| Compound | Space group | Case | Method | Remark | Result |
|---|---|---|---|---|---|
| Ca2ScCrO6 | P21/c | - | r2SCAN+U | has imaginary modes; without LO-TO splitting | top zone-centre optical mode 771 cm^-1 |
| kalicinite (potassium acid carbonate) | - | - | r2SCAN and r2SCAN+rVV10 | - | εs 5 |
| beta-AgI | P63mc | - | r2SCAN+rVV10 and r2SCAN | signs depend on the cell's orientation | piezo coefficient d15 -39.3 pC/N; piezo coefficient d31 -11.1 pC/N; piezo coefficient d33 20.9 pC/N |
| PtHoSi | Pnma | - | DFT (r2SCAN) | - | electron-phonon resistivity at 300 K 32 micro-ohm cm |
| TiScAgS4 | Imma | - | DFT (r2SCAN) | - | average second-order on-site IFC of Ag atoms 66 N/m; average second-order on-site IFC of Sc atoms 126 N/m; average second-order on-site IFC of Ti atoms 113 N/m; average second-order on-site IFC of S atoms 126 N/m |
| Ag2SbF8 | C2/m | - | r2SCAN+rVV10 | has imaginary modes; may be too low, without LO-TO splitting | phonon cut-off frequency ν_max 663 cm^-1 |
| bismuth metaphosphate (BiP3O9) | P21/c | electrons | r2SCAN + SOC | - | thermoelectric power at 600 K and a carrier density of 1e+18 cm⁻³ -748 μV/K; thermoelectric power at 600 K and a carrier density of 1e+19 cm⁻³ -550 μV/K; thermoelectric power at 600 K and a carrier density of 1e+20 cm⁻³ -351 μV/K; thermoelectric power at 600 K and a carrier density of 1e+21 cm⁻³ -156 μV/K |
| NiGeF6 | P-31c | - | hybrid DFT (HSE06) | - | ion-clamped dielectric constant 2.27; refraction index 1.51; Δn 0.017; reflectance R (hν < Eg) 0.041; electronic polarizability αe 6.29 Å³ per formula unit |
| VTaMnO6 | P-31c | - | r2SCAN+U and HSE06 | has imaginary modes | ion-clamped dielectric constant 6.36; refraction index 2.52; Δn 0.349; reflectance R (hν < Eg) 0.187; electronic polarizability αe 15.3 Å³ per formula unit; highest infrared-active longitudinal optical mode frequency 738 cm^-1 |
| ScCoCa3O6 | R-3c | for T = 600 K | r2SCAN+U | - | phonon frequency below which 50% of the heat is carried 116 cm^-1; phonon frequency below which 90% of the heat is carried 350 cm^-1 |
| Y3CuSiS7 | P63 | at 300 K | DFT (r2SCAN) | - | median heat-carrier MFP 34 nm; median group velocity of heat-carrying phonons 2.7 km s⁻¹; median lifetime of heat-carrying phonons 10 ps |
| AlSe | P63/mmc | - | r2SCAN+rVV10 | - | phonon cut-off frequency ν_max 461 cm^-1; average phonon frequency 218 cm^-1; Debye characteristic temperature from the first moment of the phonon spectrum 418 K; largest phonon DOS gap 88 cm^-1; zero-point vibrational energy (ZPVE) 40.5 meV per atom; specific isochoric heat capacity cv at T = 298 K 0.420 kJ/(kg K) |
| CaSr5O6 | C2/m | holes | HSE06 + SOC | - | thermoelectric power at 300 K and a carrier density of 1e+18 cm⁻³ 672 μV/K; thermoelectric power at 300 K and a carrier density of 1e+19 cm⁻³ 475 μV/K; thermoelectric power at 300 K and a carrier density of 1e+20 cm⁻³ 288 μV/K; thermoelectric power at 300 K and a carrier density of 1e+21 cm⁻³ 150 μV/K |
| Li2CuAs | P63/mmc | - | HSE06 + SOC | - | undoped electrical conductivity over relaxation time along the a axis at 300 K 49 ×10¹⁸ per Ω m s; undoped electrical conductivity over relaxation time along the a axis at 600 K 54 ×10¹⁸ per Ω m s; undoped electrical conductivity over relaxation time along the a axis at 900 K 61 ×10¹⁸ per Ω m s; undoped electrical conductivity over relaxation time along the c axis at 300 K 24 ×10¹⁸ per Ω m s; undoped electrical conductivity over relaxation time along the c axis at 600 K 25 ×10¹⁸ per Ω m s; undoped electrical conductivity over relaxation time along the c axis at 900 K 28 ×10¹⁸ per Ω m s |
| CsBO2 | R-3c | - | DFT (r2SCAN) | - | lattice vibrational free energy at 50 K 88 meV per atom; lattice vibrational free energy at 100 K 84 meV per atom; lattice vibrational free energy at 200 K 67 meV per atom; lattice vibrational free energy at 298 K 43 meV per atom; lattice vibrational free energy at 600 K -62 meV per atom; lattice vibrational free energy at 1000 K -251 meV per atom |
| caesium tetrachloroferrate(III) (CsFeCl4) | Pnma | - | hybrid DFT (HSE06) | - | ion-clamped dielectric constant 2.76; refraction index 1.66; Δn 0.004; reflectance R (hν < Eg) 0.062; electronic polarizability αe 16.7 Å³ per formula unit |